First-principles data

compound & symmetry & system & method & remark & result \\
\hline
CrO₆Sr₂Ta & P4/mcc, no. 124 & - & DFT-PBEsol & not the ground state; doubtful: the gap is so narrow that the bands may be inverted & orientationally averaged effective hole mass (harmonic average) 1.960 mₑ \\
LiClF6 & R-3 & - & DFT-PBEsol & - & orientationally averaged effective hole mass (harmonic average) 3.984 mₑ; median photon energy hν for optical transitions 6.377 eV \\
C₂₆H₂₆Br₂N₂Te₃ & P1̄, no. 2 & - & HISS+SOC & doubtful & orientationally averaged effective hole mass (harmonic average) 2.439 mₑ \\
I₂Li₅N & Immm, no. 71 & - & hybrid DFT (HSE06) & doubtful & orientationally averaged effective hole mass (harmonic average) 3.199 mₑ \\
SrTe3 & P-421m & - & DFT (r2SCAN) & - & orientationally averaged effective hole mass (harmonic average) 0.865 mₑ \\
CaPb2Br6 & R-3m & - & hybrid DFT (HSE06) & doubtful & orientationally averaged effective hole mass (harmonic average) 1.241 mₑ \\
O₃ScY & Pmn2₁, no. 31 & - & DFT (r2SCAN) & - & orientationally averaged effective hole mass (harmonic average) 2.295 mₑ \\
AuIrS₄ & P2/m, no. 10 & - & DFT (r2SCAN) & - & orientationally averaged effective hole mass (harmonic average) 0.604 mₑ \\
Ga₂In₄Se₃Te₃ & P3m1, no. 156 & - & mBEEF & - & orientationally averaged effective hole mass (harmonic average) 0.252 mₑ \\
C₁₂H₈O₂S & C2/c, no. 15 & - & r2SCAN+D3(BJ) & - & orientationally averaged effective hole mass (harmonic average) 2.894 mₑ \\
Co₂HfNiO₆ & R3, no. 146 & +1.6% biaxial strain in the (0001) plane & hybrid DFT (HSE06) & doubtful & orientationally averaged effective hole mass (harmonic average) 6.452 mₑ \\
Ba₂O₃Sr & C2/m, no. 12 & C2 order & AK13 & doubtful & orientationally averaged effective hole mass (harmonic average) 1.210 mₑ \\